First-principles data

r2SCAN+rVV10 run on Sr₆Sb₂ON (Fm-3m), 121Sb Mössbauer parameters finished: δIS (Sb, rel. to InSb) = 1.68 mm/s, Mössbauer quadrupole coupling of antimony = 0.00 mm/s
r2SCAN+U run on AgCoF₄ (P2₁/c) finished: mean Co spin moment together with the spin it induces in its surroundings = 4 μB